Calculated properties

According to r²SCAN, an O atom (bonded to 1 In, 1 Ga and 1 Zn; 3.71 Å from the defect) at an O vacancy holding two H (charge +2; as one H on metal and a hydroxyl; the missing O was bonded to 1 In, 2 Ga and 1 Zn; nearest metals Ga at 1.7 Å, Zn at 2.0 Å, In at 2.2 Å, Ga at 2.9 Å and In at 3.8 Å) in a-InGaZnO (In:Ga:Zn = 2:1:1) (remark: such values missed their lab check; a learned potential made the glass) has a ¹⁷O quadrupolar coupling constant C_Q of 4.98 MHz and an electric field gradient asymmetry parameter of 0.83. According to r²SCAN, an O atom (bonded to 3 Ga; 2.83 Å from the defect) at an O vacancy (charge 0; the missing O was bonded to 3 Ga and 1 Zn; nearest metals Ga at 1.6 Å, Ga at 1.8 Å, Ga at 2.1 Å, Zn at 2.7 Å and Ga at 3.5 Å) in amorphous Ga-Zn oxide (Ga:Zn = 5:1) (remark: such values missed their lab check; a learned potential made the glass) has a ¹⁷O quadrupolar coupling constant C_Q of 5.43 MHz and an electric field gradient asymmetry parameter of 0.31. According to LAK on r²SCAN geometries, an O atom (bonded to 1 In and 2 Ga; 3.81 Å from the defect) at an O vacancy (charge +2; the missing O was bonded to 1 In and 2 Ga; nearest metals Ga at 2.0 Å, Ga at 2.1 Å, In at 2.2 Å, Ga at 3.3 Å and Ga at 3.5 Å) in amorphous In-Ga oxide (In:Ga = 1:2) (remark: such values missed their lab check; a learned potential made the glass) has a ¹⁷O quadrupolar coupling constant C_Q of 4.55 MHz. According to r²SCAN, an O atom (bonded to 3 In; 3.27 Å from the defect) at interstitial H (charge -1; as a hydroxyl; nearest metals In at 2.6 Å, In at 2.7 Å, In at 2.8 Å, In at 3.5 Å and In at 3.6 Å) in amorphous In₂O₃ (remark: such values missed their lab check; a learned potential made the glass; the structure isn't a minimum in HSE06; it may ionize in a larger cell; metals trap two of the electrons, and in HSE06 such forms are almost never as stable as charge +1; includes a lasting rearrangement of the glass) has a ¹⁷O quadrupolar coupling constant C_Q of 4.36 MHz and an electric field gradient asymmetry parameter of 0.19. According to LAK on r²SCAN geometries, an O atom (bonded to 1 In and 2 Zn; 3.15 Å from the defect) at an O vacancy holding one H (charge -1; as H on metal; the missing O was bonded to 1 In and 2 Zn; nearest metals Zn at 1.8 Å, In at 2.4 Å, Zn at 2.4 Å, In at 3.4 Å and Zn at 3.7 Å) in amorphous oxide of In and Zn in the atomic ratio 1:1 (remark: such values missed their lab check; a learned potential made the glass; it may ionize in a larger cell; metals trap two of the electrons, and in HSE06 such forms are almost never as stable as charge +1) has a ¹⁷O quadrupolar coupling constant C_Q of 4.10 MHz. According to LAK on r²SCAN geometries, an O atom (bonded to 4 Zn; 3.00 Å from the defect) at interstitial H (charge -1; as a hydroxyl; nearest metals Zn at 2.2 Å, Zn at 2.4 Å, Zn at 2.4 Å, Zn at 2.5 Å and Zn at 2.6 Å) in amorphous Ga-Zn oxide (Ga:Zn = 1:2) (remark: such values missed their lab check; a learned potential made the glass; metals trap two of the electrons, and in HSE06 such forms are almost never as stable as charge +1; includes a lasting rearrangement of the glass) has a ¹⁷O quadrupolar coupling constant C_Q of -1.73 MHz. At the r²SCAN level, an O atom (bonded to 3 Ga; 2.55 Å from the defect) at an O vacancy holding one H (charge -1; as H on metal; the missing O was bonded to 3 Ga; nearest metals Ga at 2.0 Å, Ga at 2.0 Å, Ga at 2.6 Å, Ga at 2.7 Å and Ga at 3.0 Å) in amorphous Ga₂O₃ (remark: such values missed their lab check; a learned potential made the glass; metals trap two of the electrons) shows a ¹⁷O quadrupolar coupling constant C_Q of 3.74 MHz and an electric field gradient asymmetry parameter of 0.10. At the LAK on r²SCAN geometries level, an O atom (bonded to 1 In, 1 Ga and 2 Zn; 2.88 Å from the defect) at an O vacancy (charge 0; the missing O was bonded to 1 In, 1 Ga and 1 Zn; nearest metals Ga at 1.7 Å, Zn at 1.7 Å, In at 2.2 Å, In at 3.0 Å and Zn at 3.3 Å) in a-InGaZnO (In:Ga:Zn = 2:1:3) (remark: such values missed their lab check; a learned potential made the glass) shows a ¹⁷O quadrupolar coupling constant C_Q of -1.27 MHz. At the r²SCAN level, an O atom (bonded to 2 Ga and 1 Zn; 3.72 Å from the defect) at interstitial H (charge +1; as a hydroxyl; nearest metals Zn at 2.3 Å, Zn at 2.4 Å, Zn at 2.5 Å, Ga at 2.8 Å and Zn at 2.8 Å) in a-InGaZnO (In:Ga:Zn = 1:3:6) (remark: such values missed their lab check; a learned potential made the glass) shows a ¹⁷O quadrupolar coupling constant C_Q of 4.99 MHz and an electric field gradient asymmetry parameter of 0.65. At the LAK on r²SCAN geometries level, an O atom (bonded to 1 Ga and 3 Zn; 3.86 Å from the defect) at an O vacancy holding two H (charge +2; as one H on metal and a hydroxyl; the missing O was bonded to 2 Ga and 1 Zn; nearest metals Ga at 1.8 Å, Zn at 2.2 Å, Ga at 2.9 Å, Zn at 3.1 Å and Ga at 3.2 Å) in amorphous oxide of Ga and Zn in the atomic ratio 1:1 (remark: such values missed their lab check; a learned potential made the glass) shows a ¹⁷O quadrupolar coupling constant C_Q of -2.51 MHz. According to HSE06 on r²SCAN geometries, an O atom (bonded to 2 Ga and 2 Zn; to 1 Ga and 2 Zn without the defect; 3.14 Å from the defect) at interstitial H (charge -1; as a hydroxyl; nearest metals Ga at 2.4 Å, Zn at 2.7 Å, Ga at 2.7 Å, Ga at 3.0 Å and Zn at 3.1 Å) in amorphous oxide of Ga and Zn in the atomic ratio 2:1 (remark: such values missed their lab check; a learned potential made the glass; metals trap two of the electrons) has a ¹⁷O quadrupolar coupling constant C_Q of 2.48 MHz. At the r²SCAN level, an O atom (bonded to 4 In; 3.50 Å from the defect) at interstitial H (charge -1; as H on metal; nearest metals In at 1.9 Å, In at 2.2 Å, Ga at 2.9 Å, Zn at 2.9 Å and In at 3.1 Å) in a-InGaZnO (In:Ga:Zn = 10:1:1) (remark: such values missed their lab check; a learned potential made the glass; usually not the lowest form at this charge; the sign means little, as η is near 1) shows a ¹⁷O quadrupolar coupling constant C_Q of 2.31 MHz and an electric field gradient asymmetry parameter of 0.92.